Relaxed structures from a DFT study of the aqueous cleavage of the Al-N bond of Al(OH)2(H2O)-NH2 (a cluster model of AlN) by HCl; 3 further explicit waters, its parts already together

They can include metastable forms and fragments. Learned potentials proposed many of the starting structures.

The reactants' complex (1 Al, 1 Cl, 13 H, 1 N and 6 O atoms, singlet), relaxed in B3LYP-D4 in a continuum of water:
22
pbc="F F F"
O -0.992 -0.908 0.224
Al 0.817 -0.694 -0.206
O 1.541 0.872 0.215
O 1.661 -2.003 -1.024
N 0.231 0.055 -1.988
Cl -1.393 -2.338 2.868
O 1.197 -1.423 1.627
O -0.271 2.852 0.035
O -2.408 1.216 -0.174
H -1.258 -1.366 1.071
H 1.956 0.923 1.087
H -0.332 0.907 -1.91
H 2.078 -2.69 -0.49
H -0.32 -0.611 -2.538
H 1.043 0.299 -2.562
H -3.031 1.416 0.541
H 0.443 -1.811 2.157
H 1.96 -2.011 1.744
H -0.072 3.366 -0.761
H 0.449 2.163 0.093
H -1.614 -0.11 0.09
H -1.686 1.898 -0.1

The products' complex (1 Al, 1 Cl, 13 H, 1 N and 6 O atoms, singlet), relaxed in B3LYP-D4 in a continuum of water:
22
pbc="F F F"
O -2.094 -1.133 0.497
Al -0.595 -1.865 1.059
O 0.448 -2.15 -0.335
O 0.052 -0.708 2.215
N 0.715 0.16 -1.844
Cl -0.992 -3.785 2.057
O 0.13 1.854 1.285
O -1.709 1.21 -0.747
O 2.416 1.764 -0.192
H -2.702 -1.691 -0.005
H 1.276 -2.631 -0.194
H 0.881 -0.931 2.662
H -2.54 1.629 -1.013
H 1.447 0.757 -1.405
H 0.681 -0.766 -1.343
H -1.955 0.349 -0.305
H 0.91 0.028 -2.841
H 2.647 2.656 -0.489
H -0.554 1.807 0.583
H 0.121 0.94 1.672
H -0.204 0.625 -1.712
H 1.621 1.881 0.394

An intermediate (1 Al, 1 Cl, 13 H, 1 N and 6 O atoms, singlet), relaxed in B3LYP-D4 in a continuum of water:
22
pbc="F F F"
O -1.127 0.35 -1.244
Al -1.148 -0.504 0.321
O -0.044 -0.097 1.657
O 0.248 -1.733 -0.33
N -2.636 0.7 1.067
Cl -2.523 -2.269 0.504
O 2.586 0.39 1.56
O 1.123 1.267 -2.374
O 2.521 -0.634 -0.982
H -1.798 1.031 -1.389
H -0.38 0.497 2.341
H -2.924 0.428 2.012
H -0.019 -2.336 -1.041
H -3.485 0.671 0.494
H -2.357 1.685 1.121
H 1.143 -1.337 -0.605
H 1.611 0.185 1.639
H 3.022 -0.191 2.201
H 0.263 0.929 -1.994
H 1.068 1.095 -3.325
H 2.701 -0.227 -0.099
H 2.154 0.1 -1.535
